First-principles data

Compound; Symmetry; Case; Method; Remark; Result; measured
cubic Cs₂Te; Fm-3m, no. 225; -; PBEsol; -; lowest q = 0 optical phonon frequency ν_opt (minus sign if imaginary) 52.80 cm^-1; -
rhombohedral AgInSSe; R-3m, no. 166; lattice fixed to that of YAgSSe; PBEsol; -; lowest q = 0 optical phonon frequency ν_opt (minus sign if imaginary) -39.91 cm^-1; -
NbCoMo4; Cmm2; +0.8% biaxial strain in the (001) plane; PBEsol; -; lowest q = 0 optical phonon frequency ν_opt (minus sign if imaginary) -56.54 cm^-1; -
monoclinic Bi₆S₂Se₂Te₅; C2/m, no. 12; -; rVV10; -; lowest q = 0 optical phonon frequency ν_opt (minus sign if imaginary) 34.09 cm^-1; -
tetragonal In₂Zn₂PtPdTi₂; P-4m2, no. 115; -; HISS; -; lowest q = 0 optical phonon frequency ν_opt (minus sign if imaginary) -32.19 cm^-1; -
cubic Ru₂La; Fd-3m, no. 227; lattice fixed to that of LaCo₂; r2SCAN; -; lowest q = 0 optical phonon frequency ν_opt (minus sign if imaginary) 35.77 cm^-1; -
orthorhombic ordered Hf₀.₅Ti₀.₅Nb₄; Cmmm, no. 65; -; PET-MAD-S 1.6 (machine-learned potential); -; lowest q = 0 optical phonon frequency ν_opt (minus sign if imaginary) 29.43 cm^-1; -
orthorhombic InCu₂; Cmcm, no. 63; -; HISS; -; lowest q = 0 optical phonon frequency ν_opt (minus sign if imaginary) 82.84 cm^-1; -
orthorhombic ordered In₀.₈Ga₀.₂As; Imm2, no. 44; -1% [100] uniaxial strain; PBEsol; -; lowest q = 0 optical phonon frequency ν_opt (minus sign if imaginary) 43.92 cm^-1; -
rhombohedral Ga₃ZnTa₂; R-3m, no. 166; -; PET-MAD-S 1.6 (machine-learned potential); -; lowest q = 0 optical phonon frequency ν_opt (minus sign if imaginary) 57.65 cm^-1; -
TiVN; P3m1; -; MACE-MPA-0 (machine-learned potential); -; lowest q = 0 optical phonon frequency ν_opt (minus sign if imaginary) 118.2 cm^-1; -
tetragonal CdNaPS₄; I-4, no. 82; -; MACE-MPA-0 (machine-learned potential); -; lowest q = 0 optical phonon frequency ν_opt (minus sign if imaginary) 51.72 cm^-1; -
monoclinic Si₂S₃O; C2, no. 5; (010) biaxial strain, ε = +2%; PBEsol; -; lowest q = 0 optical phonon frequency ν_opt (minus sign if imaginary) 97.40 cm^-1; -
hexagonal Sn₂InNi₃; P6/mmm, no. 191; -; SevenNet-l3i5 (machine-learned potential); -; lowest q = 0 optical phonon frequency ν_opt (minus sign if imaginary) 39.56 cm^-1; -
rhombohedral Zn₆CdO₇; R3m, no. 160; -; PBEsol; -; "lowest q = 0 optical phonon frequency ν_opt (minus sign if imaginary) 30.15 cm^-1; lattice thermal conductivity at 300 K, averaged over x, y and z 14.11 W/mK; κ_lat ⊥ c at 300 K 17.14 W/mK; lattice thermal conductivity in the c direction at 300 K 8.069 W/mK; isotropic average of the lattice thermal conductivity tensor at 300 K in the absence of isotopic disorder 15.09 W/mK"; -
monoclinic Ga2S3; Cc; +2.4% biaxial strain in the (001) plane, other dimensions held; PBEsol; -; "lowest q = 0 optical phonon frequency ν_opt (minus sign if imaginary) 68.75 cm^-1; average high-frequency dielectric constant 6.057; mean long-wavelength refractive index 2.461"; unstrained Ga2S3 (γ, F-43m): electronic permittivity = 5.8 (298 K, infrared reflectivity)
tetragonal GaIr₂Zr; I4/mmm, no. 139; -; PET-OMat-S (machine-learned potential); -; lowest q = 0 optical phonon frequency ν_opt (minus sign if imaginary) 116.8 cm^-1; -
Ag2CdSnS4; Pm; -; r2SCAN; -; lowest q = 0 optical phonon frequency ν_opt (minus sign if imaginary) 22.89 cm^-1; -
In3Al2P3As2; Imm2; -1% biaxial strain in the (001) plane; PET-MAD-S 1.6 (machine-learned potential); -; lowest q = 0 optical phonon frequency ν_opt (minus sign if imaginary) 47.89 cm^-1; -
Ti2PtPdGa2; P-6m2; -; HSE06; -; lowest q = 0 optical phonon frequency ν_opt (minus sign if imaginary) 81.65 cm^-1; -
orthorhombic CoZrMg; Cmcm, no. 63; at 9 GPa; EAM (force field); doubtful: it relaxed to a cell whose proportions differ from the given one's by over 8%; lowest q = 0 optical phonon frequency ν_opt (minus sign if imaginary) 105.3 cm^-1; -
orthorhombic PtRb₂S₂; Immm, no. 71; -; PBEsol; -; "lowest q = 0 optical phonon frequency ν_opt (minus sign if imaginary) 59.47 cm^-1; average high-frequency dielectric constant 5.551; mean long-wavelength refractive index 2.356"; -
cubic Ti₂BaKO₆; Fm-3m, no. 225; -; HSE06; -; lowest q = 0 optical phonon frequency ν_opt (minus sign if imaginary) -400.4 cm^-1; -
monoclinic Ti₄W; C2/m, no. 12; -; r2SCAN; -; lowest q = 0 optical phonon frequency ν_opt (minus sign if imaginary) 105.8 cm^-1; -